DFT results

[vdW-DF-cx] Ba₂SrHf₃O₉ [No. 38], on the lattice of Ba2SrTi3O9: mean electron effective mass = 0.42 electron masses
[PBEsol+D3] ordered Si₀.₂₅Ge₀.₇₅O₂ [No. 71], -3% biaxial strain in the (001) plane: mean electron effective mass = 0.34 electron masses
[GGA-PBEsol] Li3PS2Se2 [Fmm2]: mean electron effective mass = 0.66 electron masses
[GGA-PBE] ordered Cd₀.₅Zn₀.₅WO₄ [No. 3]: mean electron effective mass = 1.66 electron masses
[r²SCAN] YGaO₃ [No. 167], on the lattice of YAlO3: mean electron effective mass = 0.63 electron masses
[GLLB-SC] LiBiBr4, sheet, -0.5% biaxial strain in its plane: mean electron effective mass = 0.42 electron masses
[mBJ] ordered Cs₀.₅Rb₀.₅F [No. 123]: mean electron effective mass = 0.73 electron masses
[GGA-PBE] InCu₇O₄ [No. 12], +1.2% biaxial strain in the (001) plane: mean electron effective mass = 0.25 electron masses
[rSCAN] ordered Ga₀.₇₅Al₀.₂₅P [No. 156], -2% uniaxial strain along [0001]: mean electron effective mass = 0.19 electron masses
[r2SCAN+D3(BJ)] LiAsF₄ [No. 12] (remark: doubtful): mean electron effective mass = 1.26 electron masses
[DFT-LDA] SrCa₂F₆ [No. 139], -2% biaxial strain in the (001) plane: mean electron effective mass = 0.60 electron masses
[rSCAN] GaB5As6 [Pmm2]: mean electron effective mass = 0.29 electron masses